Simulation summary

C4H14N12O2 (space group P21/c, #14) by r2SCAN+rVV10 -> field gradient Vzz (O) -12.4 ×10²¹ V/m², field gradient's asymmetry (O) 0.86, quadrupole coupling size (O) 7.69 MHz, highest NQR line (O) 2.08 MHz
C3H20Cl2N2O5Pt (space group P-1, #2) by r2SCAN+rVV10 -> electron mass (at 3° from a) 1.7 m_e, electron mass (at 7° from the normal to the ac plane) 8.3 m_e
CaIr4B4 (space group P42/nmc) by DFT (r2SCAN) -> states at the Fermi level 0.37 per eV per atom
LiCeCuCl6 (space group P-1, #2) by hybrid DFT (HSE06) -> sizes of the largest moments within atomic spheres (Ce) 0.97 μB, sizes of the largest moments within atomic spheres (Cu) 0.68 μB
ZrMnCo2Ir2Al2 (space group P-4m2) by DFT (r2SCAN) -> reflectance (450 nm) 48 %, reflectance (550 nm) 51 %, reflectance (633 nm) 48 %, reflectance (650 nm) 48 %
Rb2Pa2S5 (space group Cmce, #64) by r2SCAN+rVV10 -> electrons per atom (filled shells, Rb 4p) 6.0, band centre from the valence band top (filled shells, Rb 4p) -12.16 eV, electrons per atom (filled shells, Pa 6d) 2.5, electrons per atom (filled shells, Pa 5f) 1.7, band centre from the valence band top (filled shells, Pa 5f) -1.88 eV, electrons per atom (filled shells, S 3p) 4.6
Mg8RuAu2 (space group Immm, #71), ruthenium-99 Mössbauer spectra by DFT (r2SCAN) -> isomer shift against Ru metal (Ru) -0.47 mm/s, quadrupole coupling (Ru) 0.41 mm/s, field gradient Vzz (Ru) 5.33 ×10²¹ V/m², field gradient's asymmetry (Ru) 0.92
La2Mg4NiPd (space group Amm2, #38) by DFT (r2SCAN) -> bulk modulus 55 GPa
YZr3Zn4 (space group R-3m) by DFT (r2SCAN) -> shear modulus 42.7 GPa, Young's modulus 112 GPa, Poisson ratio 0.31, density 6.72 g/cm³, hydrostatic bulk modulus 98.1 GPa, universal anisotropy index 1.6
Tl3UPu3Te8 (space group R-3m) by r2SCAN+rVV10 -> mean Bader charge (Tl) 0.50 e, mean Bader charge (U) 1.75 e, mean Bader charge (Pu) 1.57 e, mean Bader charge (Te) -1.00 e
TlBaBr3 (space group Cmcm, #63) by r2SCAN+rVV10 -> band centre from the valence band top (filled shells, Br 4p) -1.12 eV
V3FeRh4 (space group Pmc21, #26) by DFT (r2SCAN) -> electrons per atom (filled shells, V 3d) 3.8, band centre from the Fermi level (filled shells, V 3d) -2.44 eV, electrons per atom (filled shells, Fe 3d) 6.5, band centre from the Fermi level (filled shells, Fe 3d) -3.52 eV, electrons per atom (filled shells, Rh 4d) 8.3, band centre from the Fermi level (filled shells, Rh 4d) -3.41 eV
CdZn2O3 (space group Cc, #9) by GW (G0W0@r2SCAN) -> quasiparticle weight at valence top 0.70, quasiparticle weight at conduction bottom 0.77
Rb2NaHfOF5 (space group I4mm, #107) by r2SCAN+SOC -> r2SCAN gap with the coupling 5.65 eV
HfPtAg (space group P4/nmm) by DFT (r2SCAN) -> unscreened plasma energy of free electrons 4.42 eV, least unscreened plasma energy over polarisations 3.64 eV, lowest plasmon 11.60 eV, sunlight absorbed by an opaque piece 53 %, daylight through a 10 nm film 27 %, width of hyperbolic range 0.00 eV
CsLaMo2O8 (space group P-3m1) by DFT (r2SCAN) -> electrons per atom (filled shells, Cs 5p) 6.0, band centre from the valence band top (filled shells, Cs 5p) -5.38 eV, electrons per atom (filled shells, La 5d) 1.0, band centre from the valence band top (filled shells, La 5d) -2.20 eV, electrons per atom (filled shells, La 4f) 0.2, band centre from the valence band top (filled shells, La 4f) -1.24 eV
RaZnH4 (space group Pnma, #62) by DFT (r2SCAN) -> formation energy -0.41 eV per atom
Tl3NdPm2S6 (space group C2/m) by r2SCAN+rVV10 (remark: 4f levels left out) -> calculated band gap 1.75 eV
LiBa2AgH6 (space group Fm-3m, #225) by hybrid DFT (HSE06) -> calculated band gap 2.06 eV
Sr3LaV2O8 (space group Amm2, #38) by hybrid DFT (HSE06) -> calculated least direct gap 1.76 eV
RuAsTe (space group P21, #4) by DFT (r2SCAN) -> electrons per atom (filled shells, Ru 4d) 7.4, band centre from the valence band top (filled shells, Ru 4d) -2.23 eV, electrons per atom (filled shells, As 4s) 1.7, band centre from the valence band top (filled shells, As 4s) -10.80 eV, electrons per atom (filled shells, As 4p) 3.4, band centre from the valence band top (filled shells, As 4p) -3.15 eV
RaPdCl6 (space group R-3m) by r2SCAN+SOC -> valence spin splitting 0.00 meV, valence spin splitting coefficient α 0.00 eV Å, conduction spin splitting 0.00 meV, conduction spin splitting coefficient α 0.00 eV Å
CaLaInSn (space group Pmmm) by DFT (r2SCAN) -> bulk modulus 47 GPa
Pd6CuIn3 (space group P21/m, #11) by DFT (r2SCAN) -> formation energy -0.46 eV per atom